Calculated properties

## PuIr$_3$B$_2$ (space group P6/mmm), +1.6% biaxial strain in the (0001) plane
PBEsol results
remark: without LO-TO splitting
top optical phonon: 649 cm⁻¹

## Fr$_3$HF$_2$ (space group P$\bar{3}$m1)
PBEsol results
remark: without LO-TO splitting
top optical phonon: 664 cm⁻¹

## MgSr2PdO5 (space group Immm)
PET-MAD-S 1.6 (machine-learned potential) results
remark: without LO-TO splitting
top optical phonon: 752 cm⁻¹

## KAu$_2$PSe$_4$ (space group I222)
PBEsol results
remark: without LO-TO splitting
top optical phonon: 406 cm⁻¹